Computed values

| Crystal | Space group | Functional | Remark | Result |
|---|---|---|---|---|
| WC (tungsten monocarbide) | P6₃mc | PBEsol | - | density of states within about 0.2 eV of the Fermi level 0.410 states/eV per atom |
| C2 Mo1 Ti1 | P4/mmm | PBE | doubtful: it includes the strain energy of another functional's geometry | energy of formation -0.47 eV/atom |